{"formula": "Ir(111) surface with adsorbed 1,3-cyclohexadiene", "case": "1.03 nm² cell, chd: 1,3-cyclohexadiene", "xc": "rev-vdW-DF2", "WF at 1.0 per nm² [eV]": 4.64, "mean atoms-in-molecules (Bader) net charge per adsorbate at 1.0 per square nanometre [e]": -0.08, "WF at 1.9 per nm² [eV]": 4.14, "mean atoms-in-molecules (Bader) net charge per adsorbate at 1.9 per square nanometre [e]": -0.19, "WF at 2.9 per nm² [eV]": 3.84, "mean atoms-in-molecules (Bader) net charge per adsorbate at 2.9 per square nanometre [e]": -0.26}
{"formula": "amorphous phase of MgSiO3", "case": "reaction Si-O + NH3 → Si-NH2 + H-O of one molecule with one Si-O bond, at one 1.56 Å bond picked for a low transition state and for a low product, with the attacked Si bonded to 4 O, and the leaving O to 1 Si and 1 Mg at an angle of 135° to the bond", "xc": "r²SCAN+rVV10", "remark": "a learned potential made the glass; other bonds change too", "ΔZPE of the pre-reaction complex (vs. free molecule + bare glass) [eV]": 0.13}
{"formula": "cleavage of the O2–CH3 bond in gas-phase CH3OO", "case": "parent molecule: methylperoxyl radical", "xc": "B2GP-PLYP-D3(BJ)//ωB97X-D3(BJ)", "remark": "not checked against measurements", "bond cleavage energy at 0 K [eV]": 1.14}
{"formula": "(0001)-oriented α-Al2O3 with its surface hydroxylated to 15.3 bridging OH per nm²", "case": "Ga atom (in C2H6Ga; bonded to 2 C, and to 2 O of the surface) of the adsorbed product of the step O-H* + GaMe3 → O-GaMe2* + CH4, coverage 0.73 per nm²", "xc": "r²SCAN on r²SCAN+rVV10 geometries", "remark": "the product may have lower forms", "ground-state partial charge on Ga from Bader analysis [e]": 1.52, "QTAIM charge of Ga in the presence of the core hole, including the hole's charge [e]": 1.83, "core-hole-induced increase in the adsorbate's Bader electron count (overestimates CT)": 0.27}
{"formula": "amorphous In-Ga-O with In:Ga = 1:5", "case": "O atom (bonded to 1 In and 2 Ga; 2.64 Å from the defect) at an O vacancy holding one H (charge -1; as H on metal; the missing O was bonded to 3 Ga; nearest metals Ga at 2.1 Å, Ga at 2.2 Å, Ga at 2.3 Å, Ga at 3.1 Å and Ga at 3.7 Å)", "xc": "DFT-r2SCAN", "remark": "such values missed their lab check; a learned potential made the glass; metals trap two of the electrons, and in HSE06 such forms are almost never as stable as charge +1; includes a lasting rearrangement of the glass", "¹⁷O quadrupole coupling C_Q (eQV_zz/h) [MHz]": 6.72, "asymmetry parameter η of the electric field gradient tensor": 0.49}
{"formula": "low quartz (silicon(IV) oxide)", "case": "Mg–B complex (Mg_Si–B_Si), charge 0, C1 symmetry, atom: the defect's O, with 1 O and 1 Si as neighbours", "xc": "DFT-r2SCAN", "maximum eigenvalue of the atom's 3×3 on-site Hessian block (all other atoms frozen) [eV/Å²]": 40.4, "second-largest eigenvalue of the single-atom Hessian (all other atoms frozen) [eV/Å²]": 21.2, "on-site force constant along the softest direction (all other atoms fixed) [eV/Å²]": 2.98}
{"formula": "gas-phase reaction Se(OMe)2 → SeH(OMe) + HCHO", "xc": "ωB97M(2)//PBE0-D3(BJ)", "remark": "not checked against measurements", "ΔH(298 K) of reaction [kJ mol⁻¹]": 43.2}
{"formula": "the reaction H2O* + Cl* → HCl* + OH* on Si-terminated tetragonal WSi2(112)", "xc": "rev-vdW-DF2", "remark": "not checked against measurements", "reaction energy for separately adsorbed reactants and products [eV]": 0.32}
{"formula": "the gas-phase protolysis SiCl(CH3)3 + CH3OH → SiCl(CH3)2(OCH3) + CH4", "xc": "ωB97X-D3(BJ)", "length of the newly formed Si–O bond in the first product [angstrom]": 1.64, "MBO of the newly formed Si–O bond in product 1": 1.19, "Si Hirshfeld charge (first product) [e]": 0.43, "length of the newly formed H–C bond in the second product [angstrom]": 1.10, "BO_Mayer(H–C) of the new bond in product 2": 1.00}
{"formula": "slab model of the orthorhombic Pca21 Hf0.5Zr0.5O2 (011) surface (free-standing, 8 cation layers)", "case": "polar axis c, Hf and Zr in alternate planes, with 3 H2O taken up on each face per 37 Å² cell", "xc": "LDA on r²SCAN+rVV10 geometries", "remark": "the same calculation in r2SCAN+rVV10 missed its lab check; includes the effect of the field from its faces' net charge; rough, as the bare film leaves this phase", "energy of adsorption on the initially bare film, per H2O (negative when energetically favoured) [eV]": -1.465}
{"formula": "amorphous Ga-Zn-O with Ga:Zn = 5:1", "case": "O atom (bonded to 2 Ga and 1 Zn; 2.78 Å from the defect) at an O vacancy holding one H (charge -1; as H on metal; the missing O was bonded to 2 Ga and 2 Zn; nearest metals Ga at 1.4 Å, Ga at 1.7 Å, Ga at 2.1 Å, Ga at 3.0 Å and Ga at 3.6 Å)", "xc": "HSE06 on r²SCAN geometries", "remark": "such values missed their lab check; a learned potential made the glass; metals trap two of the electrons, and in HSE06 such forms are almost never as stable as charge +1", "¹⁷O quadrupole coupling C_Q (eQV_zz/h) [MHz]": 4.16}
{"formula": "amorphous InGaZnO_x (In/Ga/Zn molar ratio 3/2/1)", "case": "O atom (bonded to 2 In and 1 Ga; 2.69 Å from the defect) at an O vacancy (charge +2; the missing O was bonded to 2 In, 1 Ga and 1 Zn; nearest metals Zn at 2.5 Å, In at 2.8 Å, Ga at 2.8 Å, In at 3.3 Å and In at 3.5 Å)", "xc": "DFT-r2SCAN", "remark": "such values missed their lab check; a learned potential made the glass; includes a lasting rearrangement of the glass; the sign means little, as η is near 1", "¹⁷O quadrupole coupling C_Q (eQV_zz/h) [MHz]": -2.64, "asymmetry parameter η of the electric field gradient tensor": 0.98}
{"formula": "wurtzite gallium mononitride", "sg": "P63mc", "case": "vacancy–Fe complex (V_Ga–Fe_Ga), charge -3, spin 5/2, about C1 symmetry, nucleus: Ga with 4 N at 1.92 to 1.96 Å, 3.2 Å from the atom with the most spin, the lower in isotropic coupling's size of 2 such", "xc": "DD-PBE0 on HSE06 geometries", "⁶⁹Ga quadrupole coupling constant [MHz]": -8.31, "net spin within the atom's Voronoi cell [electrons]": 0.009}
{"formula": "gamma-indium(II) selenide", "case": "C incorporated on the Se sublattice (C_Se), on the 3a site with 3 In neighbours at a mean 2.65 Å", "xc": "r²SCAN+rVV10 with HSE06 band edges", "E_ZPL (electron capture, initial charge 0) [eV]": 0.85, "relaxation energy for electron capture in charge state 0 [eV]": 0.09, "emission FWHM at 300 K for electron capture in charge state 0 [eV]": 0.16}
{"formula": "interstitial F at the coincidence interface of tetragonal MoSi2(110) with N-terminated TiN(111)", "case": "one solute atom per 0.71 nm², matched at 4:9 surface cells, rotated by 0.1°, TiN strained by 0.9% and 0.6%", "xc": "DFT-r2SCAN", "remark": "this method missed its lab check; an idealized interface, with no sites tried inside the TiN; the fracture surfaces are metastable", "ΔW_sep per solute atom (Rice-Wang), solute on the MoSi2 fracture surface, negative for embrittlement [eV]": -1.53, "ΔW_sep/A, solute on the MoSi2 fracture surface [J m⁻²]": -0.35}
{"formula": "dissociation of CF2ClBr into CFClBr and F in the gas phase", "xc": "ωB97M-V//ωB97X-D3(BJ)", "remark": "not checked against measurements", "bond cleavage energy at 0 K [eV]": 4.92}